Simulation summary

Crystal	Symmetry	Method	Result
Ca3Pd7As4	C2/m	DFT (r2SCAN)	imaginary dielectric function ε_2 (interband only) at 0.5 eV 64; imaginary dielectric function ε_2 (interband only) at 0.75 eV 40; imaginary dielectric function ε_2 (interband only) at 1 eV 28; imaginary dielectric function ε_2 (interband only) at 1.25 eV 20; imaginary dielectric function ε_2 (interband only) at 1.5 eV 15; imaginary dielectric function ε_2 (interband only) at 2 eV 14
Rh5TaTi2	Pbam	DFT (r2SCAN)	average atomic basin volume of titanium from Bader analysis 9.2 Å3; average atomic basin volume of tantalum from Bader analysis 12.4 Å3; average atomic basin volume of rhodium from Bader analysis 17.5 Å3
K8As2Te	Immm	r²SCAN+rVV10	electron effective mass along b 0.21 mₑ; effective mass of electrons along the crystallographic a axis 0.22 mₑ; electron effective mass along the c axis 0.23 mₑ
PtO2	R-3m	r²SCAN with spin–orbit coupling	valence-band spin splitting 0.00 meV; linear spin-splitting coefficient for holes 0.00 eV Å; spin splitting of the conduction band 0.00 meV; spin-splitting parameter α of the conduction band 0.00 eV Å
TiIrGe	Ima2	DFT (r2SCAN)	plasma frequency ω_p 1.57 eV; rms Fermi velocity ⟨v_F²⟩^(1/2) 1.39 ×10⁵ m/s; ρλ 32.3 ×10⁻¹⁶ Ω m²; smallest intraband plasma frequency 1.18 eV; largest principal plasma frequency 2.09 eV; best-axis ρλ 19.5 ×10⁻¹⁶ Ω m²
rubidium tetrachlorocuprate(II) (Rb2CuCl4)	Cmce	r²SCAN+U+rVV10	hull distance 0.0 meV/atom; mass density 3.22 g cm⁻³
C12H10Br3N2Sb	P-1	r²SCAN+rVV10	elastic stiffness constant C11 61.0 GPa; elastic stiffness constant C12 35.9 GPa; elastic stiffness constant C13 4.8 GPa; elastic stiffness constant C22 33.0 GPa; elastic stiffness constant C23 7.6 GPa; elastic stiffness constant C33 15.4 GPa
Sn2Ga3ZnY3	P-62m	DFT (r2SCAN)	4d-projected local density of states at the Fermi level per eV per yttrium atom 0.68; 3d-projected local density of states at the Fermi level per eV per zinc atom 0.014; 4s-projected local density of states at the Fermi level per eV per gallium atom 0.036; 4p-projected local density of states at the Fermi level per eV per gallium atom 0.19; 5s-projected local density of states at the Fermi level per eV per tin atom 0.011; 5p-projected local density of states at the Fermi level per eV per tin atom 0.17
MgRh2Ge	Fm-3m	DFT (r2SCAN)	unscreened plasma energy of the conduction electrons 4.41 eV; energy of the lowest plasmon mode 19.57 eV; absorptance averaged over the solar spectrum in the opaque limit 49 %; light transmittance τ_v of a 10 nm layer 27 %; average interband ε₂ between 800 and 2500 nm 20
SrBa3O4	Cmmm	DFT (r2SCAN)	rigidity modulus 41.1 GPa; elastic modulus 105 GPa; Poisson ratio 0.28; mass density 5.77 g cm⁻³; hydrostatic bulk modulus 79.1 GPa; Ranganathan–Ostoja-Starzewski anisotropy index 0.04
SmCdGa	P-62m	DFT (r2SCAN)	CIELAB lightness L* 80; redness (a*) -3; CIELAB b* -1; CIELAB chroma C* 3
MnBaS2	P4/nmm	r²SCAN+rVV10 shifted to the HSE06 gap	real part of the refractive index at 589 nm with the electric field perpendicular to c 2.69; refractive index at 589 nm for light polarized along c 2.52